First-principles data

HfTiZr$_8$In$_2$ intermetallic [C2/m] by HSE06 => ΔH$_f$ -0.10 eV per atom
SrLa$_2$Cu$_6$ intermetallic [P6/mmm] by r2SCAN+SOC (remark: doubtful: it includes the strain energy of another functional's geometry) => ΔH$_f$ -0.13 eV per atom